First-principles data

Formula; Space group; System; Functional; Remark; Result
reaction Mo((CH3)3CN)* → Mo(CH3C(CH2)(CH3)N)* + H* on Si-terminated Mo3Si(110); -; -; RPBE//rev-vdW-DF2; the barrier may be too low, as DFT didn't follow the whole path; reaction barrier measured from the adsorbed reactant 0.85 eV
amorphous Ga-Zn mixed oxide with a molar Ga-to-Zn ratio of 1:1; -; "Zn atom (bonded to 3 O; 3.97 Å from the defect) at an O vacancy (charge +2; the missing O was bonded to 1 Ga and 3 Zn; nearest metals Ga at 2.5 Å, Zn at 2.6 Å, Zn at 2.7 Å, Zn at 2.8 Å and Ga at 3.6 Å)"; LAK on r2SCAN geometries; "such values missed their lab check; a learned potential made the glass; includes a lasting rearrangement of the glass"; ⁶⁷Zn C_Q 54.8 MHz
aqueous [Co(C5H7O2)(H2O)4]²⁺; -; "octahedral, quintet, ligand bound by 2 carbonyl O; ligand, in any protonation state: acetylacetonate"; ωB97M-V/SMD//B3LYP-D4 with no outer waters; a ligand is largely a radical, so the oxidation state is only formal; "IAO charge on Co 1.43 e; intrinsic atomic orbital charge on the acetylacetonate ligand 0.19 e; mean IAO fragment charge per aquo ligand 0.09 e; IAO charge on the most positive H 0.437 e; spin population ρs(Co) 2.80"
SiH* on the Si-terminated hexagonal MoSi₂(101̄1) surface; -; -; RPBE//rev-vdW-DF2; the same calculation in rev-vdW-DF2 missed its lab check; formation energy (reference species: SiH₄(g), H₂(g)) -0.58 eV
decomposition of adsorbed Ti(NH₂)Br₂ to adsorbed TiBr₂ and adsorbed NH₂ on N/Ti-terminated TiN(100); -; -; rev-vdW-DF2; this method missed its lab check; reaction barrier measured from the adsorbed reactant 1.36 eV
antiparallel bilayer of PtS2 on HfS2 midway between AbC AcB and AbC BaC stacking; -; stacking order: bottom → top, anions: uppercase, in-plane lattices: strained to match; LDA; not checked against measurements; "stacking energy with respect to AbC AcB 22.73 meV per unit cell; interlayer gap Δz between the interfacial atomic planes 2.935 Å; potential step (top vacuum minus bottom vacuum) -71.6 mV"
first intermediate in the aqueous cleavage of the In-O bond of [In(OH)3-OSi(OH)3]⁻ (a cluster model of a silicate of In) by HCl; -; "3 further explicit waters, etchant at 1 mol/L, its parts already together, a path on which the metal first binds the new group; at this point: with the bond whole and a new group other than water on the metal"; B3LYP-D4/C-PCM; -; "In–O_LG distance (LG: leaving group) 2.078 Å; length of the new In-Cl bond 2.522 Å; angle between the newly formed bond and the leaving-group bond 97 deg"
decomposition of adsorbed CHCHC to adsorbed CHC and adsorbed CH on Al/Sc-terminated Al₃Sc(111); -; -; harmonic transition-state theory on rev-vdW-DF2; "this method missed its lab check on barriers; the saddle has no imaginary mode on a rigid slab"; "log10 kf(200 °C) in s⁻¹ -0.3; log10 kf(300 °C) in s⁻¹ 2.2; log10 kf(400 °C) in s⁻¹ 4.0; log₁₀(k_−1/s⁻¹), reverse step, per site with θ = 1 for each reacting adsorbate, T = 300 °C 6.8"
single Ga atom on free-standing graphene with a six-atom vacancy (one ring removed) whose 6 edge atoms are substituted by N; -; -; r2SCAN+rVV10; "not checked against measurements; leaving the opening costs more"; barrier to cross the sheet from its landing position 0.11 eV
O-site F in amorphous In-Ga mixed oxide ([In]:[Ga] = 1:1); -; O site with bonds to Ga (1.88, 1.93 Å) and In (2.17 Å) before defect formation, εF at the CBM, μ = ½E(F₂) and ½E(O₂); HSE06; "a learned potential made the glass; not checked against measurements; one site in one model; includes a lasting rearrangement of the glass"; "formation energy in charge state +1 -1.15 eV; formation energy in charge state -1 1.13 eV"
monoclinic hafnium oxide; P2₁/c; technetium at the hafnium position, M_tot = 2 μ_B at q = +1, M_tot = 3 μ_B at q = 0; r²SCAN; such energies were too low in their lab check; "vertical photoluminescence energy for electron capture at charge +1 1.75 eV; optical ionization energy (vertical) for electron detrapping from charge 0 4.35 eV"
ScF3(100) at its fivefold site; -; reaction Sc* + 3 F* + H(Me2amd)(g) → Sc vacancy + ScF2(Me2amd)(g) + HF(g) (Me2amd = N,N'-dimethylacetamidinate) at a top Sc atom (originally bonded to 5 F), 1.62 nm² cell; rev-vdW-DF2//r2SCAN+rVV10; "r2SCAN+rVV10 missed its lab check on which materials etch; the vacancy's form may be peculiar to r2SCAN+rVV10"; overall energy of reaction per atom etched 4.98 eV
isolated neutral Ti–Ir atom pair; -; classical trajectories on the repulsive branch of the lowest potential curve found, at the stated c.m. energy; scalar-relativistic CCSD(T); not checked against measurements; "diffusion cross section at 100 eV 3.97 Å²; diffusion cross section at 300 eV 2.63 Å²; diffusion cross section at 1000 eV 1.53 Å²; diffusion cross section at 3000 eV 0.824 Å²"
zinc-blende InP; F-43m; F on P's site, charge +2, F relaxed off the site, no free-carrier scattering, 1e20 defects/cm³; PBEsol (partly with r2SCAN force constants) + T-matrix and Boltzmann transport; "the same calculation in r2SCAN missed its lab check on dopants that give free carriers; the defect's scattering is probably a little low; rough, as an atom is too loosely held to be harmonic"; "κ_lat at 300 K with boundary scattering (L = 20 nm) 3.01 W/mK; κ_lat at 300 K with boundary scattering (L = 100 nm) 4.98 W/mK; κ_lat at 300 K with boundary scattering (L = 1000 nm) 6.91 W/mK"
an isolated pair of neutral Mg and Co atoms; -; lowest electronic state found, head-on collision, by centre-of-mass energy; scalar-relativistic r2SCAN; "not checked against measurements; r2SCAN's free Co atom has a configuration that isn't the lowest in CCSD(T)"; "classical turning point at 1 eV 1.830 Å; classical turning point at 3 eV 1.661 Å; classical turning point at 10 eV 1.379 Å; classical turning point at 30 eV 1.118 Å; classical turning point at 100 eV 0.869 Å"
gaseous Ge(NMe2)4; -; name: tetrakis(dimethylamino)germane; ωB97M-V without VV10//ωB97X-D3(BJ); -; dipole moment μ 0.00 D
gaseous PdH; -; name: palladium monohydride; binary-encounter-Bethe (BEB) theory on Hartree-Fock orbitals with an ωB97M-V threshold; "not checked against measurements; Hartree-Fock's electronic state may differ from DFT's"; "total electron-impact ionization cross section at 10 eV 0.166 Å²; total electron-impact ionization cross section at 12 eV 0.468 Å²; total electron-impact ionization cross section at 15 eV 1.46 Å²; total electron-impact ionization cross section at 20 eV 2.92 Å²; total electron-impact ionization cross section at 30 eV 4.67 Å²; total electron-impact ionization cross section at 50 eV 5.96 Å²"
AB-type thermal ALD of NiSi (A = Ni(TMEDA)Cl₂, B = SiH₂I₂) on the Ni,Si-terminated NiSi(111) surface; -; doses: 10 Pa for 2 s then 100 Pa for 10 s, with 5 s purges, tmeda: tetramethylethylenediamine; a mean-field microkinetic model on optB88-vdW//rev-vdW-DF2 (worse than guessing on published processes); "this model missed its lab check; growth from the precursor alone may be false; the model has no sink for the precursor's carbon, so any that stays limits growth; no sign that the precursor is stable; some by-products' volatility is assumed; a dose's limit may be the assumed depth at some temperatures"; upper bound of the ALD temperature window, 50–400 °C scan 400 °C
O DB back-bonded to one Ge near GeO₂/Ge(001), structure model 2; -; 4.3 Å deep in a-GeO₂, measured from interface 2; TASK; "one site in one model; shallow levels aren't counted"; thermodynamically stable charge state across the entire band gap of Ge -1 e
Si(111), with one H on each top Si atom; -; etch step (*Si)SiCl3 + HCl(g) → *SiH + SiCl4(g) (HCl breaking the last Si-Si back bond), 1.15 nm² cell; transition-state theory on ωB97M-V//r2SCAN+rVV10; r2SCAN+rVV10 missed its lab check on barriers; "log10 of the reaction rate per free site (s⁻¹) from the gas at 1 Torr and 25 °C -34.2; log10 of the reaction rate per free site (s⁻¹) from the gas at 1 Torr and 250 °C -18.4; log10 of the reaction rate per free site (s⁻¹) from the gas at 1 Torr and 600 °C -9.9; log10 of the surface reaction rate constant in s⁻¹ at 25 °C, from the adsorbed state -28.3; log10 of the surface reaction rate constant in s⁻¹ at 250 °C, from the adsorbed state -11.3"
monoclinic IGZO; P2/m; pair made of magnesium at the zinc position and the zinc vacancy, Ga/Zn row ordering, q = -2; r²SCAN; such values missed their lab check, which had only other elements; "initial-state Ga 2p core-level binding energy shift relative to the pristine crystal, averaged over 2 atoms at 2.8 Å from the defect center (lower value of 2 inequivalent site types at that distance) -0.97 eV; initial-state Ga 2p core-level binding energy shift relative to the pristine crystal, averaged over 2 atoms at 2.8 Å from the defect center (higher value of 2 inequivalent site types at that distance) -0.77 eV; ΔEB(Zn 2p) relative to the perfect crystal (initial state, mean of 2 atoms 3.6 Å from the defect centre) -0.71 eV; initial-state Ga 2p core-level shift ΔEB with respect to the perfect crystal for the atom at 4.3 Å from the defect centre -0.76 eV"
wurtzite AlN with Ca on 25% of the cation sites and Zr on 25% of the cation sites; -; stress-free, one quasi-random Al24Ca12Zr12N48 cell; r2SCAN+rVV10; -; "average Born effective charge of N perpendicular to the c axis -2.84 e; mean Z*zz of N (z ∥ c) -2.97 e"
NH on Al-terminated theta-CuAl₂(001); -; surface cell area 1.46 nm²; rev-vdW-DF2; "the surface itself rearranges; lies above a mixture of thinner and denser layers in rev-vdW-DF2"; "work function for an areal density of 6.8 adsorbates per nm² 2.48 eV; mean atoms-in-molecules (Bader) net charge per adsorbate at 6.8 per square nanometre -1.66 e"
gaseous trimethoxy(methyl)silane (SiMe(OMe)3); -; "O atom (bonded to C and Si; one of 3 alike), molecule in vacuo"; r2SCAN ΔSCF on r2SCAN+rVV10 geometries; -; "EB(O 1s) (E_vac = 0, calibrated to one experimental line) 537.84 eV; O 1s chemical shift referenced to the oxygen atom bonded to 2 H in the free H₂O molecule -2.06 eV; O 1s initial-state shift vs. O bound to 2 H in H₂O(g) -0.41 eV; screening contribution to the O 1s binding energy shift with respect to O bound to 2 H atoms in gaseous H₂O -1.65 eV"